First-principles data

r²SCAN predicts that Be5N4Zn (space group P-3m1) has a formation enthalpy of -0.9 eV/atom.

GGA-PBE gives Fe2P2Sc (space group I4/mmm) a formation enthalpy of -1.0 eV/atom.

r²SCAN predicts that AgLuTe2 (space group P3m1) has a formation enthalpy of -1.0 eV/atom.

r²SCAN predicts that AgF6HgRb2 (space group I4/m) has a formation enthalpy of -2.1 eV/atom.

PBE0 predicts that B2GeO6Sr (space group R-3) has a formation enthalpy of -2.5 eV/atom.

r²SCAN gives InAl3O6 (space group R32) a formation enthalpy of -2.9 eV/atom.

r2SCAN+U predicts that RbMnHfF7 (space group Cm) has a formation enthalpy of -3.6 eV/atom.

GGA-PBE gives Heusler Rh2SnTi a formation enthalpy of -0.6 eV/atom.